Simulation summary

Ba2AlTaO6 (Fm-3m) / HSEsol / calculated smallest direct gap: 5.054 eV
K2BaTa2O7 (I4/mmm), at 8 GPa / AM05 / calculated smallest direct gap: 2.463 eV